Computed values

V_O with 2 added H near the a-Al2O3/a-InGaZnO4 interface, 2.0 Å into the amorphous Al2O3 from interface 1
functional: r2SCAN
remark: one site in one model; a lower structure may be missing; not checked against measurements
energy required to remove 2 H as free atoms, with the charge staying at +2: 5.08 eV

an O vacancy with added 2 H near the interface of amorphous HfO2 on amorphous In2O3, 2.4 Å into the amorphous In2O3 from interface 1
functional: HSE06
remark: one site in one model; a lower structure may be missing; not checked against measurements
energy required to remove 2 H as free atoms, with the charge staying at +2: 5.10 eV

O vacancy with 2 added H atoms near the amorphous Al2O3/bixbyite In2O3(001) interface, 7.3 Å into the bixbyite In2O3 from interface 1
functional: HISS
remark: one site in one model; not checked against measurements
energy required to remove 2 H as free atoms, with the charge staying at +2: 4.97 eV
binding energy (positive if bound) relative to 2 free H atoms (Fermi level at the CBM of bixbyite In2O3): 4.61 eV

V_O with 2 added H near the a-Al2O3/a-In3GaZn2O8 interface, 2.6 Å into the amorphous In3GaZn2O8 from interface 1
functional: HSE06
remark: one site in one model; the defect moves or rebonds away from this site; a lower structure may be missing; the passivant doesn't stay bonded at the defect; includes a wider rearrangement of the stack; not checked against measurements
energy required to remove 2 H as free atoms, with the charge staying at +2: 5.85 eV

near-interface Zn vacancy with 2 added H in an amorphous HfO2/amorphous InGaZn4O7 stack, 2.2 Å into the amorphous InGaZn4O7 from interface 1
functional: HSE06
remark: one site in one model; the defect moves or rebonds away from this site; includes a wider rearrangement of the stack; not checked against measurements
energy required to remove 2 H as free atoms, with the charge staying at 0: 8.72 eV

V_O with 2 added H near the a-Al2O3/a-InGaZn4O7 interface, 1.0 Å into the amorphous InGaZn4O7 from interface 1
functional: HSE06
remark: one site in one model; a lower structure may be missing; the passivant doesn't stay bonded at the defect; not checked against measurements
E_bind(2 H) referenced to free atoms, positive for binding, at EF = EV of a-InGaZn4O7: 9.83 eV
binding energy against dissociation into 2 free H atoms (positive = bound), at EF = EV + Eg/2 of amorphous InGaZn4O7: 7.36 eV

an O vacancy with added 2 H near the interface of amorphous SiO2 on amorphous InGaZnO4 (model 2), 1.7 Å into the amorphous SiO2 from interface 1
functional: HSE06
remark: one site in one model; includes a wider rearrangement of the stack; the passivant doesn't stay bonded at the defect; its depth differs with its charge; not checked against measurements
energy required to remove 2 H as free atoms, with the charge staying at +2: 6.06 eV

V_O with 2 added H near the a-HfO2/a-InGa3Zn2O8 interface, 0.2 Å into the amorphous HfO2 from interface 1
functional: r2SCAN
remark: one site in one model; not checked against measurements
energy required to remove 2 H as free atoms, with the charge staying at 0: 4.53 eV